First-principles data

| Crystal | Space group | Method | Remark | Result |
|---|---|---|---|---|
| tetragonal SrC2 | I4/mmm | PBE | - | C11 83.13 GPa; C12 27.55 GPa; C13 16.40 GPa; C33 177.2 GPa; C44 -3.17 GPa |
| cubic intermetallic RuCu | Pm3̄m | LDA | doubtful | C11 290.4 GPa; polycrystalline Poisson's ratio ν (Hill average) 0.364 |